1. Co2NiPt2CuAl6 (space group Pmm2): DFT-LDA density of states within about 0.4 eV of the Fermi level 0.377 states/eV per atom
2. W3N8 (space group Cmmm), +1% biaxial strain in the (100) plane: rev-vdW-DF2 density of states within about 0.4 eV of the Fermi level 0.608 states/eV per atom